Calculated properties

Q: What does mBJ give for Pb2BiNbO6 in Amm2 (biaxial ε∥ = -3%, (010) plane)?
A: The me* is 0.72 m0.

Q: What does PBEsol give for YAlGa2N4 in I-4 (-0.8% uniaxial strain along [001])?
A: The hole conductivity effective mass (directional harmonic mean) is 1.708 m0, the strain energy per atom is 0.180 meV/atom and the uniaxial stress (tension positive) is -0.546 GPa.

In the lab, ZrO2 (cubic, Fm-3m) shows a bulk modulus of 239 GPa (film, nanostructure, nanocrystalline, 5-10 nm grains, stabilizer-free, derived from indentation, nanoindentation).
Q: What does PBEsol give for cubic ZrO2 in Fm-3m?
A: The bulk modulus K is 255 GPa.

Task: estimate the PET-OMat-S (machine-learned potential) result for In3GaAs4 in R3m.
Answer: V/N 28.2 Å³ per atom

Task: estimate the PBEsol result for Ga6P3As2Sb in P1 (remark: doubtful: it relaxed to a cell whose proportions differ from the given one's by over 8%).
Answer: hole conductivity effective mass (directional harmonic mean) 0.134 m0

Task: estimate the PBEsol result for lutetium orthoniobate (LuNbO4) in P-4m2 (10 GPa).
Answer: V/N 10.5 Å³ per atom

Task: estimate the LDA result for NbTi3C4 in R-3m (biaxial ε∥ = -2%, (0001) plane).
Answer: density of states within about 0.2 eV of the Fermi energy 0.252 states/eV per atom, strain energy per atom 15.95 meV/atom and mean in-plane stress σ∥ (positive = tensile) -13.01 GPa

Q: What does PBE give for In2AlAsSb2 in Imm2?
A: The lowest optical-branch frequency at the BZ center (negative for an imaginary mode) is 38.47 cm⁻¹.

Experimentally, Ca2N (anti-CdCl2 type, R-3m) at ambient pressure has a = 3.638 Å.
Task: estimate the PBE result for calcium subnitride (Ca2N) in R-3m (3 GPa).
Answer: cell length a 3.542 Å, unit-cell edge length c 18.47 Å, theoretical density 2.337 g cm⁻³, mean nearest-neighbour (NN) spacing 2.398 Å, shortest center-to-vertex distance in the Ca coordination polyhedron 2.398 Å and distance from calcium to the furthest atom in its first coordination sphere 2.398 Å

Q: What does Stillinger-Weber (force field) give for zinc-blende ZnSe in F-43m (+1% biaxial strain in the (001) plane, other dimensions held)?
A: The strain energy per atom is 1.997 meV/atom and the mean in-plane stress σ∥ (positive = tensile) is 1.398 GPa.

Task: estimate the MACE-MPA-0 (machine-learned potential) result for VTaC2 in P-6 (biaxial ε∥ = -2.4%, (11-20) plane).
Answer: V/N 10.9 Å³ per atom

Task: estimate the r²SCAN+D3(BJ) result for LaLuAl2O6 in I-42m (remark: doubtful: it includes the strain energy of another functional's geometry).
Answer: ΔHf -3.67 eV/atom

Task: estimate the rev-vdW-DF2 result for Cd2SeS in P-4m2.
Answer: calculated energy band gap 0.58 eV

Q: What does PBE+D3(BJ) give for Hf3Te4 in R-3m (biaxial ε∥ = -1.5%, (0001) plane) (remark: doubtful)?
A: The strain energy per atom is 3.494 meV/atom.

Task: estimate the LDA result for TiNbSi2 in Pmmm (under uniaxial strain of +3% in the [010] direction, other dimensions fixed).
Answer: density of states within about 0.2 eV of the Fermi energy 0.623 states/eV per atom, mean magnitude of the group velocity on the Fermi surface 4.418 10⁵ m/s, strain energy per atom 10.23 meV/atom and uniaxial stress (tension positive) 7.579 GPa

Q: What does r²SCAN+D3(BJ)-ATM+SOC give for Bi2Te in P-3m1 (cell parameters taken from Bi2Se)?
A: The density of states within about 0.4 eV of the Fermi energy is 0.366 states/eV per atom.